{"compound": "otherwise H-saturated Si(001)(2×1) containing SB steps without rebonding", "system": "reaction Si2H6(g) → Si2H5* + H* (dissociative adsorption) at two neighbouring atoms of a step's edge (bare Si and bare Si), in-plane supercell area 4.73 nm²", "method": "RPBE//r2SCAN+rVV10", "remark": "not checked against measurements", "ΔE_ads before reaction (negative if bound) [eV]": 0.42, "E_rxn (product vs. separated reactants) [eV]": -1.60}